Simulation summary

| compound | space group | method | remark | enthalpy of mixing ΔH_mix from the Fm-3m end members K2MnCl6 and K2MnI6 [meV atom⁻¹] |
|---|---|---|---|---|
| K2MnI5Cl | I4mm | PBEsol | doubtful: the cell and its end members may not have kept one structure | 7.606 |